PET-OMAD-S (machine-learned potential) gives Ca2Al3Ga5 (space group C222) a formation energy of -0.37 eV per atom.
PET-OMat-S (machine-learned potential) gives Fe<sub>2</sub>Co<sub>2</sub>Sn (space group R-3m) a formation energy of 0.02 eV per atom.
r2SCAN+SOC predicts that Ru4ZnGa5 (space group P4/mmm) has a formation energy of -0.27 eV per atom.
r2SCAN meta-GGA predicts that BiTaS<sub>4</sub> (space group Pnna) (remark: doubtful: it includes the strain energy of another functional's geometry) has a formation energy of -0.62 eV per atom.